First-principles data

According to PBEsol's harmonic phonons, YScRh2Te2 in I-42d has a zero-point renormalization of the band gap at fixed lattice parameters of -18 meV and a fixed-cell bandgap shift ΔE_g at T = 300 K of -35 meV.